Simulation summary

## O/Ni(1 ML)/Cu/Co(0001) (ε = +2%)
RPA (VASP, free layers: 2, layers: 4) results
O adsorption energy at 1/4 ML coverage: -2.34 eV

## C for Si in plane 4 (site 1, with 2 Ge and 2 Si as neighbours) at a contact of amorphous Ti0.62(Si,Ge)0.38 on Si0.5Ge0.5, sample 1
r2SCAN (VASP, relaxed, cells: 4) results
E_seg relative to the bulk: -0.11 eV
change in electron Schottky barrier height: -0.004 eV
V_doped − V_undoped: -15.6 Å^3

## Se-on-Si substitution with 6 Ti and 1 Si neighbours in the film of the a-Ti0.50Si0.50-on-Si contact (site 13, sample 8)
r2SCAN (VASP, unrelaxed, k points: 2) results
E_seg relative to the bulk: -2.47 eV
change in electron Schottky barrier height: -0.025 eV

## S hop in model B, entry 45 (Si(001)/SiO2 interface, path Si(0)-Si(+2)-Ge with substitutional Ge_O, r(Si-Si) = 2.33 Å, θ(Si-O-Si) = 149°) at ε = +1.0%
r2SCAN (VASP, on a learned potential's structure, mesh: 2, spin orbit: False) results
ΔEf referenced to the same atom in the Si crystal: -0.79 eV

## O/Hf(0001) (ε = -3%)
r2SCAN (VASP, free layers: 3, k points: 12, layers: 6, spin orbit: False) results
O adsorption energy at 1/4 ML coverage: -6.46 eV
incremental adsorption energy of O from 1/4 to 1/2 ML coverage: -6.22 eV
adsorption energy E_ads of the O added between 1/2 and 1 ML: -5.38 eV

## Si migration along O-Si⁴⁺-O at the Si(110)/SiO2 interface under -0.1% strain (model A, around site 8, Si-O-Si angles 129° and 153°)
r2SCAN (VASP, relaxed, arrangements: 3) results
ΔEf referenced to the same atom in the Si crystal: 3.75 eV

## Σ9(114) grain boundary in Mo with substitutional S at the loose site
PET-MAD (a learned potential) results
segregation energy normalised per defect: -1.37 eV
grain boundary energy per unit area: 0.8 J/m²
excess free volume: 1.26 Å

## insertion GaF + H3Si–SiH3 → H3Si–GaF–SiH3
MP2 (PySCF) results
singlet–triplet separation of the inserting reagent: 391.60 kJ/mol

## Ga for Si in plane 2 (site 4, with 2 Ti and 4 Si as neighbours) at a contact of amorphous Ti0.50Si0.50 on Si, sample 9
r2SCAN (VASP, relaxed, k points: 4) results
E_seg relative to the bulk: -1.38 eV
change in electron Schottky barrier height: 0.082 eV
V_doped − V_undoped: 0.486 Å^3

## Si0.5Ge0.5/amorphous Ti0.50(Si,Ge)0.50 interface (sample 3) with Ga in place of Si at site 1 of layer 3 (neighboring atoms: 2 Ge and 2 Si)
r2SCAN (our DFT code, on VASP's structure) results
E_seg relative to the bulk: -0.36 eV
change in electron Schottky barrier height: 0.257 eV

## substitutional In atom on Ge site 4 of atomic plane 1, coordinated by 3 Ti and 3 Si, in wide sample 4 of an amorphous Ti0.50(Si,Ge)0.50 contact to Si0.5Ge0.5
HSE06 + SOC results
E_seg relative to the bulk: -1.10 eV
change in electron Schottky barrier height: 0.015 eV

## Σ11(332) grain boundary in Cu with S in hole 1 and C in hole 3 and its roomy atom taken out and S for its tight atom
r2SCAN (our DFT code, on a learned potential's structure) results
resistance-area product: 1.095 fΩ m²

## monolayer Rh/Ru(0001) surface with adsorbed oxygen
BEEF-vdW (VASP, free layers: 2, k points: 12, layers: 4) results
O adsorption energy at 1/4 ML coverage: -1.73 eV
incremental adsorption energy of O from 1/4 to 1/2 ML coverage: -1.10 eV
adsorption energy E_ads of the O added between 1/2 and 1 ML: -0.37 eV

## oxygen left on a one-atom-thick molybdenum overlayer on the (110) face of tungsten by an exposure of 30 L to O2 at 450 K
kinetic Monte Carlo on the mean of r2SCAN and BEEF-vdW results
O_ads coverage: 0.76 ML

## chemisorbed oxygen on Rh/Ir(111) capped with one monolayer of Ir (-3% strain)
the mean of r2SCAN and BEEF-vdW results
O adsorption energy at 1/4 ML coverage: -1.43 eV
incremental adsorption energy of O from 1/4 to 1/2 ML coverage: -1.08 eV
adsorption energy E_ads of the O added between 1/2 and 1 ML: 0.13 eV
work function at 1/4 ML relative to the clean surface: 0.29 eV
ν(O–surface) at 1/4 ML coverage: 524 1/cm
energy to exchange the top two layers with adsorbed oxygen: -0.14 eV/atom

## Sn_Si in the film at the a-Ti0.50Si0.50/Si interface (wide sample 4, site 22, coordination: 8 Ti, 2 Si)
r2SCAN results
V_doped − V_undoped: 6.14 Å^3
E_res after dopant removal: 0.0012 eV
absolute value of the volume change that persists after the dopant is removed: 0.16 Å^3

## O–Si⁴⁺–O hop of Li at Si(001)/SiO2 (interface model A, strain ε = +1.0%, +1 charge state, around 30, θ(Si–O–Si) = 161° and 154°)
HSE06 (VASP, on relaxed structures, cutoff ev: 600, force limit: 0.02) results
migration energy barrier: 0.94 eV

## O/Rh(1 ML)/Os/Pt(111) (ε = +2%)
the mean of r2SCAN and BEEF-vdW results
O adsorption energy at 1/4 ML coverage: -1.95 eV
incremental adsorption energy of O from 1/4 to 1/2 ML coverage: -1.53 eV
adsorption energy E_ads of the O added between 1/2 and 1 ML: -0.87 eV
work function at 1/4 ML relative to the clean surface: 0.71 eV
ν(O–surface) at 1/4 ML coverage: 419 1/cm
energy to exchange the top two layers with adsorbed oxygen: -0.091 eV/atom

## H diffusion hop along the As_O–Si⁴⁺–(CH2)_O path in a-SiO2 (model E, around site 31, ∠Si–O–Si = 120° and 120°)
r2SCAN (VASP, relaxed, arrangements: 3) results
ΔEf referenced to the same atom in the Si crystal: -2.40 eV

## oxygen on a monolayer of Pt on Ir(111), after 1000 L of O2 at 250 K
kinetic Monte Carlo on the mean of r2SCAN and BEEF-vdW results
O_ads coverage: 0.00 ML

## N-decorated Σ11(113) boundary in Rh (interstitial position 1)
r2SCAN (CP2K, on a learned potential's structure, mesh ang: 28, transmission mesh ang: 130) results
resistance-area product: 0.531 fΩ m²

## insertion GeH2 + H3C–GeH3 → H3C–GeH2–GeH3
CCSD(T) at the basis limit results
insertion barrier height: 78.52 kJ/mol
ΔE_rxn: -177.00 kJ/mol

## 2-fold supercell of the (10-11) ruthenium grain boundary with carbon occupying interstice 1
r2SCAN (CP2K, on a learned potential's structure, mesh ang: 28, transmission mesh ang: 130) results
resistance-area product: 0.54 fΩ m²

## a Σ7(123) grain boundary in Ir with P in hole 2 and N in hole 3
r2SCAN results
segregation energy normalised per defect: -1.83 eV
excess free volume: 1.16 Å

## a (11-23) grain boundary in Ru with O in hole 1 and S in hole 2 and its roomy atom taken out and O for its tight atom
r2SCAN results
excess free volume: 1.56 Å
resistance-area product: 1.236 fΩ m²

## O/Ir(111) (ε = +6.5%)
HSE06 (VASP, free layers: 2, layers: 4) results
O adsorption energy at 1/4 ML coverage: -2.48 eV
work function at 1/4 ML relative to the clean surface: 0.32 eV

## Σ17(410) Mo GB with C_i at site 1 and S_Mo at the tight site
r2SCAN results
excess free volume: 0.579 Å
resistance-area product: 1.031 fΩ m²

## (10-12) grain boundary in ruthenium where C occupies void 3 and S replaces the host atom at the compressed site
r2SCAN results
segregation energy normalised per defect: -0.98 eV
grain boundary energy per unit area: -0.82 J/m²
excess free volume: 0.988 Å
resistance-area product: 0.761 fΩ m²

## Si0.5Ge0.5 contacted by amorphous Ti0.50(Si,Ge)0.50 (wide sample 3) with the Si atom at site 3 of plane 5 (first neighbours: 1 Ge, 3 Si) replaced by P
r2SCAN (VASP, relaxed, k points: 3) results
E_seg relative to the bulk: -0.7 eV
change in electron Schottky barrier height: -0.398 eV
V_doped − V_undoped: -0.258 Å^3

## As migration along Si⁴⁺-O-Si⁴⁺ in amorphous SiO2 (model B, across site 1, Si-O-Si angle 114°)
HSE06 (CP2K, on relaxed structures) results
ΔEf referenced to the same atom in the Si crystal: 2.09 eV

## oxygen on the (110) face of molybdenum after a 1-langmuir dose of O2 at 450 K
r2SCAN (VASP) results
differential adsorption energy ΔE_diff of the last O adatoms: -4.44 eV
average adsorption energy per O atom: -4.32 eV

## S-doped Cu Σ27(115) grain boundary (open substitutional site)
r2SCAN (our DFT code, on a learned potential's structure, mesh ang: 32) results
segregation energy normalised per defect: -0.38 eV
grain boundary energy per unit area: 0.43 J/m²